First-principles data

Task: estimate the transition-state theory on ωB97M-V//r²SCAN+rVV10 with a CCSD(T) cluster correction result for the reaction O-H* + InMe3 → O-InMe2* + CH4 (first ligand exchange) on α-quartz SiO₂(0001) carrying 9.7 geminal silanols per nm² of surface (periodic surface cell, 1.44 nm²) (remark: r2SCAN+rVV10 missed its lab check on barriers).
Answer: log10 of the rate of crossing the barrier in s⁻¹ (from the gas at 1 Torr, per free site, 100 °C) 0.8, log10 of the rate of crossing the barrier in s⁻¹ (from the gas at 1 Torr, per free site, 200 °C) 0.6, log10 of the rate of crossing the barrier in s⁻¹ (from the gas at 1 Torr, per free site, 300 °C) 0.5, log10 of the rate of crossing the barrier in s⁻¹ (from the gas at 1 Torr, per free site, 400 °C) 0.5, log10 of the rate constant of crossing the barrier in s⁻¹ (from the adsorbed state, 100 °C) 4.1 and log10 of the rate constant of crossing the barrier in s⁻¹ (from the adsorbed state, 200 °C) 5.9